Computed values

Au<sub>3</sub>Pd<sub>12</sub>Sb (P4/mmm, No. 123) by r²SCAN => rigidity modulus 41.3 GPa, Young's modulus of elasticity 115 GPa, Poisson's ratio 0.39, calculated density 13.2 g/cm³, inverse volume compressibility 172 GPa, A^U 1.4